Within DFT-HSE06, Cs2Li3I5(0 1 0) (C2/m) (7.0-Å-thick slab) is found to have a calculated energy band gap of 4.38 eV.
HfZr2C3(1 1 0) (I4/mmm) (9.3-Å-thick slab) was studied in DFT-HSE06, where its calculated energy band gap equals 0.00 eV.
Ba4As2O(1 0 0) (I4mm) (5.1-Å-thick slab) was studied in N12-SX, where its calculated energy band gap equals 1.05 eV.
Within DFT-HSE06, Ag2GeSeTe2 (Cmc21) is found to have a calculated energy band gap of 0.67 eV.
An ultrathin sheet of Ag2TeI6 (P-31m) (4-layer stack) was studied in PBEsol+D3, where its calculated energy band gap equals 1.07 eV.
Within HSEsol, the (110) surface of Ag8Zn2Ga (C2/m) (7.8 Å film) is found to have a calculated energy band gap of 0.00 eV.
MnFe2Ge (Fm-3m) was studied in DFT-HSE06, where its calculated energy band gap equals 0.00 eV.
MnNi2Ga3(1 1 0) (P4/mmm) (3.9-Å-thick slab) was studied in DFT-HSE06, where its calculated energy band gap equals 0.00 eV.
Ti4MoC4(1 0 0) (I4/m) (6.8-Å-thick slab) was studied in DFT-HSE06, where its calculated energy band gap equals 0.00 eV.
IrRh3Cu3 (P6_3/m) was studied in DFT-HSE06, where its calculated energy band gap equals 0.00 eV.
Within HISS+SOC, ScTe4 (P4/mcc) is found to have a calculated energy band gap of 0.00 eV.
The (10-10) surface of TiRhP (P-62m) (16.2 Å film) was studied in DFT-r2SCAN, where its calculated energy band gap equals 0.00 eV.
Within DFT-HSE06, CsCdAs (P4/nmm) is found to have a calculated energy band gap of 0.83 eV.
The (001) surface of TaRhP (Pnma) (10.7 Å film) was studied in DFT-PBEsol, where its calculated energy band gap equals 0.00 eV. Measurements on bulk TaRhP (C37 (Co2Si type), Pnma) find a band gap of 0 eV (a metal, no gap).
Within DFT-HSE06, a (100) film of Co3PtNi2 (about 11 Å thick (on the ordered crystal's own axes), with Fe for the outermost Ni) is found to have a calculated energy band gap of 0.00 eV.
The (001) surface of Ti2CuAl (P21/m) (22.5 Å film) was studied in WC, where its calculated energy band gap equals 0.00 eV.